Within HSE06 hybrid DFT, non-crystalline Al0.405Si0.265La0.22Y0.11Ox (remark: a learned potential made the glass) is found to have a calculated band gap Eg including band-tail states of 5.58 eV.
amorphous Zr37La36Hf27 oxynitride with 10% N was studied in r2SCAN meta-GGA (remark: a learned potential made the glass), where its static dielectric constant equals 22.9.
non-crystalline Si0.72P0.28Ox was studied in r2SCAN+rVV10 (remark: a learned potential made the glass), where its mass density (ρ) equals 2.353 g/cm3, its Young modulus equals 60.8 GPa, its cation coordination number (mean) equals 4.04, its bond length averaged over all bonds equals 1.602 Å and its energy of formation equals -2.74 eV atom⁻¹.
Within r2SCAN with HSE06's shift, amorphous As50In11Te39 (remark: a learned potential made the glass; this method failed a lab check: Tauc gap, between like materials) is found to have a calculated E_Tauc of 0.720 eV.